Calculated properties

Within GGA-PBE, Hf$_2$YB$_6$ (R$\bar{3}$m, rhombohedral) (remark: doubtful: it includes the strain energy of another functional's geometry) is found to have an E$_{mix}$ (ref. YB$_2$ and HfB$_2$, both P6/mmm) of 18.82 meV per atom.